Q: What does r2SCAN+rVV10 shifted to the HSE06 gap give for monoclinic Ba3Te2F2 (C2/m)?
A: The refractive index in the long-wavelength limit is 2.23, the electronic dielectric constant is 4.96, the refractive index at 589 nm is 2.39, the birefringence Δn at long wavelengths is 0.146, the birefringence (λ = 589 nm) is 0.215 and the Abbe no. is 8.6.

Q: What does r2SCAN+rVV10 shifted to the HSE06 gap give for triclinic C12H16NiS8 (P1)?
A: The refractive index in the long-wavelength limit is 3.44, the electronic dielectric constant is 11.9, the refractive index at 589 nm is 1.92, the birefringence Δn at long wavelengths is 3.231, the birefringence (λ = 589 nm) is 0.564 and the direct optical absorption onset E_onset at 1 μm⁻¹ is 0.34 eV.

Task: estimate the r2SCAN shifted to the HSE06 gap result for LiCa3SbO6 (R-3c).
Answer: refractive index in the long-wavelength limit 1.81, electronic dielectric constant 3.28, refractive index at 589 nm 1.84, birefringence Δn at long wavelengths 0.005, birefringence (λ = 589 nm) 0.006 and Abbe no. 48

Task: estimate the r2SCAN shifted to the HSE06 gap+SOC result for trigonal LaTlI (P-3m1).
Answer: refractive index in the long-wavelength limit 3.56, electronic dielectric constant 12.6, refractive index at 589 nm 3.57, birefringence Δn at long wavelengths 0.471, birefringence (λ = 589 nm) 0.328 and direct optical absorption onset E_onset at 1 μm⁻¹ 0.96 eV

Task: estimate the r2SCAN shifted to the HSE06 gap result for KCu(SO4)2 (C2/m).
Answer: refractive index in the long-wavelength limit 2.07, electronic dielectric constant 4.30, refractive index at 589 nm 3.56, birefringence Δn at long wavelengths 0.702, birefringence (λ = 589 nm) 3.006 and direct optical absorption onset E_onset at 1 μm⁻¹ 1.94 eV

Q: What does r2SCAN+rVV10 shifted to the HSE06 gap give for cubic PbNa6Br8 (Fm-3m)?
A: The refractive index in the long-wavelength limit is 1.82, the electronic dielectric constant is 3.32, the refractive index at 589 nm is 1.87, the Abbe no. is 24, the direct optical absorption onset E_onset at 1 μm⁻¹ is 4.73 eV and the calculated absorption threshold measured from the band-gap energy is 0.20 eV.

Task: estimate the r2SCAN+U shifted to the HSE06 gap result for monoclinic MoBi3O7 (C2).
Answer: refractive index in the long-wavelength limit 2.56, electronic dielectric constant 6.54, refractive index at 589 nm 2.94, birefringence Δn at long wavelengths 0.087, birefringence (λ = 589 nm) 0.389 and direct optical absorption onset E_onset at 1 μm⁻¹ 2.14 eV

Task: estimate the r2SCAN+rVV10 shifted to the HSE06 gap result for trigonal Mo2WS6 (P3m1).
Answer: refractive index in the long-wavelength limit 3.35, electronic dielectric constant 11.2, refractive index at 589 nm 4.22, birefringence Δn at long wavelengths 0.780, birefringence (λ = 589 nm) 1.709 and direct optical absorption onset E_onset at 1 μm⁻¹ 2.09 eV

Task: estimate the r2SCAN shifted to the HSE06 gap result for triclinic MgCuP2O7 (P-1).
Answer: refractive index in the long-wavelength limit 1.67, electronic dielectric constant 2.81, refractive index at 589 nm 1.70, birefringence Δn at long wavelengths 0.111, birefringence (λ = 589 nm) 0.129 and Abbe no. 42

Task: estimate the r2SCAN shifted to the HSE06 gap result for monoclinic K2CaCu6O18As4 (C2).
Answer: refractive index in the long-wavelength limit 1.81, electronic dielectric constant 3.29, refractive index at 589 nm 1.86, birefringence Δn at long wavelengths 0.045, birefringence (λ = 589 nm) 0.055 and Abbe no. 21

Q: What does r2SCAN+rVV10 shifted to the HSE06 gap give for rhombohedral Rb8HBr3Cl4 (R-3m)?
A: The refractive index in the long-wavelength limit is 1.58, the electronic dielectric constant is 2.49, the refractive index at 589 nm is 1.60, the birefringence Δn at long wavelengths is 0.000, the birefringence (λ = 589 nm) is 0.000 and the Abbe no. is 35.

Q: What does r2SCAN+U+rVV10 shifted to the HSE06 gap give for monoclinic TiK3Cl6 (P2_1/c)?
A: The refractive index in the long-wavelength limit is 1.70, the electronic dielectric constant is 2.89, the refractive index at 589 nm is 1.73, the birefringence Δn at long wavelengths is 0.029, the birefringence (λ = 589 nm) is 0.035 and the Abbe no. is 31.